* Si0.5Ge0.5 (100) (2x1, H termination, 1 H/dimer atom), reaction Si-H* + Hf(NMe2)4 → Si-Hf(NMe2)3* + HNMe2 (ligand exchange on a hydrogen-ended surface), 1.22 nm² simulation cell: HSE06-D3(BJ)//r2SCAN+rVV10 (remark: not checked against measurements; one random arrangement of the alloy) reactant adsorption energy (negative if bound) -0.83 eV, net reaction energy including product desorption, from separated reactants to separated products -0.43 eV, ΔE_rxn from the separated reactants to the adsorbed products, prior to desorption -0.71 eV, energy needed to release the adsorbed product into the gas phase 0.28 eV